low-density a-InGaZnO4 (ρ = 5.53 g/cm³), Zn atom (bonded to 5 O; 3.20 Å from the defect) at interstitial H (charge -1; as a hydroxyl; nearest metals In at 2.5 Å, In at 2.7 Å, Ga at 2.9 Å, In at 3.0 Å and Ga at 3.0 Å) | HSE06 on r2SCAN geometries (remark: such values missed their lab check; a learned potential made the glass; it may ionize in a larger cell; metals trap two of the electrons, and in HSE06 such forms are almost never as stable as charge +1) | ⁶⁷Zn quadrupolar coupling constant C_Q: 16.2 MHz